Compound, Case, Theory, Remark, a_iso(⁷³Ge) [MHz], ⁷³Ge dipolar hyperfine constant T (A∥ = a_iso + 2T) [MHz]
germanium, "v_Ge-P_Ge, at the measured lattice, charge 0, spin 1/2, about Cs symmetry, nucleus: Ge with 3 Ge at 2.47 to 2.56 Å, 3.51 Å from the atom with the most spin, mean of 2 alike", DD-PBE0 on HSE06 geometries, probably depends on the cell's size; sensitive to the k-mesh; the isotropic part lacks core polarization, -27.4, -1.58